With DFT (PBEsol), we obtain for a (110) slab of V2Pt3 (I4/mmm) (3.8 Å thick) a work function of 4.97 eV.
Calculations on Hf2NbB6 (P6/mmm) with DFT (PBEsol) yield a bulk modulus of 278 GPa.